DFT results

Crystal, Space group, System, measured, Theory, Remark, Result
Ti3Ru2Fe, P4/mmm, -, -, DFT-PBEsol, -, formation energy from the elements -0.64 eV atom⁻¹
In2Ga3As2Sb3, Imm2, -, -, DFT (r2SCAN), -, formation energy from the elements -0.27 eV atom⁻¹
Ti4Mn3Rh, P4/mmm, -, -, MACE-MPA-0 (machine-learned potential), -, volume 13.6 Å3/atom
HfMn3Zn8, P3m1, -, -, MS1, -, electronic density of states near the Fermi level (within about 0.4 eV) 0.526 states/eV per atom; spin polarization around the Fermi energy -44.63 %; largest atomic spin magnetic moment 4.056 μ_B
Ti6Cr7, R-3m, -, -, DFT-PBEsol, -, lattice parameter a 4.764 Å; lattice constant c 26.78 Å; ρ 6.161 g/cm3; nearest-neighbor distance averaged over all atoms 2.494 Å
VBPO, P4/nmm, -, -, DFT-PBEsol, -, volume 11.7 Å3/atom
BaSr3Zr4O12, P-42m, ε_biax = -0.5% in the (001) plane, -, DFT-PBEsol, doubtful, hole effective mass m_h* harmonically averaged over directions 4.107 m0
IrCoSi, P4/nmm, -, -, DFT-PBEsol, without LO-TO splitting, highest-frequency Γ mode without LO–TO splitting 458 1/cm
NpFe2Si2, I4/mmm, -, a = 3.87 Å (ThCr2Si2 type), DFT-PBEsol, doubtful, lattice parameter a 3.907 Å; lattice constant c 9.283 Å; longest center-to-vertex distance in the Si coordination polyhedron 2.421 Å
CdHgZn2Te4, Aem2, "Cm configuration, 62% heteroatomic pairs", -, MACE-MPA-0+D3(BJ) (machine-learned potential), -, volume 31.7 Å3/atom
CsPbSiO3F, P-6m2, lattice parameters set to CsPbCO3F values, -, M05-2X, -, calculated band gap 6.97 eV
AgZrNO, P4/mmm, at 2.5 GPa, -, hybrid DFT (HSE06), -, calculated band gap 0.00 eV
AgInTe2, Amm2, -, AgInTe2 (I-42d): formation enthalpy = -123 kJ/mol, MACE-MPA-0 (machine-learned potential), -, formation energy from the elements -0.27 eV atom⁻¹
PtSn2Nb2S10, P-3m1, -, -, DFT (LDA), -, electronic density of states near the Fermi level (within about 0.4 eV) 0.272 states/eV per atom
HfW2Se8, P-3m1, -, -, r2SCAN+D3(BJ), -, volume 28.6 Å3/atom
Hf2ZrO, Cc, -, -, DFT-PBEsol, -, formation energy from the elements -1.44 eV atom⁻¹
arsenic telluride (As2Te3), Pnma, -, As2Te3 (C2/m): electron mass = 0.36 m_e (300 K), DFT (LDA), doubtful: the gap is so narrow that the bands may be inverted, CBM effective mass 0.16 m0
SbB2NAs2, Imm2, -, -, DFT (r2SCAN), -, volume 15.2 Å3/atom
EuAgTeF, P4/nmm, -, -, hybrid DFT (HSE06), -, calculated band gap 1.92 eV
Ti3Ni2Ga3, P-62m, -, -, DFT (r2SCAN), -, electronic density of states near the Fermi level (within about 0.2 eV) 0.699 states/eV per atom
Na2CdGeSe3Te, Cm, -, -, optB88-vdW, doubtful: it includes the strain energy of another functional's geometry, formation energy from the elements -0.65 eV atom⁻¹
C11H6ClO3P, P-1, -, -, r2SCAN+D3(BJ), doubtful: two programs disagree under rVV10, lattice parameter a 6.950 Å
Ta4CoAl3, Cm, -, -, PET-OMat-S (machine-learned potential), without LO-TO splitting, highest-frequency Γ mode without LO–TO splitting 336 1/cm
Ba2AsTaO6, Fm-3m, -, -, DFT-PBEsol, -, hole effective mass m_h* harmonically averaged over directions 0.326 m0; G_Hill 76.44 GPa; Young's modulus (Voigt–Reuss–Hill average) 196.6 GPa; 50th-percentile optical transition energy 6.157 eV; Hill-averaged Poisson ratio 0.286